Calculated properties

When a surface Ta atom (bonded to 5 N, and to O of the adsorbate; 0.6 Å below the adsorbate-free surface's top heavy atom) beside reacted acetic acid (split into C2H3O (on Ta) and OH (on Ta)) on distorted cubic TaN(100) without adsorbates (coverage 0.65 per nm²) is calculated with RPBE ΔSCF on r2SCAN+rVV10 geometries (remark: its lab check passed, but had no case like this; the thin slab distorts; the surface is metastable, as it has a lower form; the slab is probably too thin, so it may be 0.4 eV off; its calibration, in a metal, may not carry over; other products may be lower), the Fermi-referenced Ta 4f7/2 XPS binding energy calibrated to a single measured peak is 23.74 eV.